Computed values

Task: estimate the vdW-DF2 result for Ca1 Ga1 Ni2 (11-20) (P6_3/mmc, No. 194) (10.2 Å film) (remark: doubtful).
Answer: electronic DOS in a window of about ±0.2 eV centered on the Fermi energy 0.760 states/eV per atom

Q: What does HISS give for Hf1 Nb1 Ta1 (100) (I4mm, No. 107) (6.7 Å film)?
A: The electronic DOS in a window of about ±0.2 eV centered on the Fermi energy is 0.889 states/eV per atom.

Task: estimate the r2SCAN+SOC result for NbV4Pt5 (P4/mmm).
Answer: electronic DOS in a window of about ±0.2 eV centered on the Fermi energy 0.616 states/eV per atom

Task: estimate the PBEsol result for Ba1 P2 Pd2 Sr1 (P-3m1, No. 164).
Answer: electronic DOS in a window of about ±0.2 eV centered on the Fermi energy 0.649 states/eV per atom, VRH shear modulus G 32.24 GPa, Young's modulus E in the Hill approximation 85.20 GPa, single-crystal elastic constant C11 146.0 GPa, single-crystal elastic constant C12 89.56 GPa and single-crystal elastic constant C13 41.47 GPa

Q: What does HSE06 give for Pt1 Rh1 W1 (100) (Imm2, No. 44) (6.8 Å film)?
A: The electronic DOS in a window of about ±0.2 eV centered on the Fermi energy is 0.711 states/eV per atom.

Q: What does LDA give for Si1 Ta1 Zr1 (001) (I4/mmm, No. 139) (7.3 Å film) (remark: doubtful)?
A: The electronic DOS in a window of about ±0.2 eV centered on the Fermi energy is 0.616 states/eV per atom.

Task: estimate the PBEsol+SOC result for Fe1 Si1 Ti1 (010) (Pnma, No. 62) (7.7 Å film).
Answer: electronic DOS in a window of about ±0.2 eV centered on the Fermi energy 0.814 states/eV per atom, maximum local spin moment 1.241 Bohr magnetons and magnitude of the largest atomic orbital magnetic moment 0.041 Bohr magnetons

Task: estimate the r2SCAN result for Cr1 Rh3 (P-6m2, No. 187).
Answer: electronic DOS in a window of about ±0.2 eV centered on the Fermi energy 1.087 states/eV per atom and average vF 3.631 10⁵ m/s

Q: What does MS-B86bl give for Co1 Rh1 Sn1 Zn1 (F-43m, No. 216)?
A: The electronic DOS in a window of about ±0.2 eV centered on the Fermi energy is 0.434 states/eV per atom, the average vF is 6.254 10⁵ m/s, the spin polarisation of the electronic states near the Fermi level is 12.93 % and the maximum local spin moment is 1.162 Bohr magnetons.

Task: estimate the HSE06 result for Ba1 Ca4 Zn1 (110) (P4/mmm, No. 123) (8.1 Å film) (remark: doubtful).
Answer: electronic DOS in a window of about ±0.2 eV centered on the Fermi energy 0.949 states/eV per atom

Q: What does optPBE-vdW give for Ni2 Ru1 W1 (100) (I4/mmm, No. 139) (5.4 Å film)?
A: The electronic DOS in a window of about ±0.2 eV centered on the Fermi energy is 1.444 states/eV per atom.

Q: What does optPBE-vdW give for C4 Hf1 Mo1 Nb2 (010) (C2/m, No. 12) (7.9 Å film)?
A: The electronic DOS in a window of about ±0.2 eV centered on the Fermi energy is 0.533 states/eV per atom.